Computed values

Formula & Space group & System & Method & Remark & Result \\
\hline
ordered Si0.25Ge0.75O2 & No. 71 & -2% biaxial strain in the (001) plane & PBEsol+D3 & - & volume 8.8 Å³/atom \\
Ca4SeTe3 & P-4m2 & - & r2SCAN & doubtful & electron effective mass 0.32 m₀ \\
BiSb3Te6 & - & sheet & PBEsol & - & electron affinity (EA) 4.33 eV \\
ScGaAl2N4 & No. 10 & - & PET-MAD-S 1.6 (machine-learned potential) & - & incompressibility 243 GPa \\